First-principles data

Compound	Symmetry	Theory	Remark	Result
Ge3S2I2	C2/m	DFT-LDA	-	m$_{h}$* (harmonic average over directions) 0.175 mₑ
BiInTeS$_{2}$	Pm, monoclinic	rVV10	-	m$_{h}$* (harmonic average over directions) 0.450 mₑ; Hill shear modulus 13.74 GPa; Young's modulus (Voigt–Reuss–Hill average) 36.26 GPa; maximum phonon frequency at Γ (simulation cell) 247.4 cm-1; BiInS$_{3}$–BiInTe$_{3}$ mixing energy (R3m endmembers as reference) 46.82 meV per atom; Voigt-Reuss-Hill Poisson ratio ν$_{VRH}$ 0.320
HfTi$_{2}$SiC$_{4}$	P3m1, trigonal	r²SCAN	-	m$_{h}$* (harmonic average over directions) 1.179 mₑ
CdHgZn$_{6}$Te$_{3}$Se$_{5}$	Cm, monoclinic	GGA-PBEsol	doubtful: the gap is so narrow that the bands may be inverted	m$_{h}$* (harmonic average over directions) 0.137 mₑ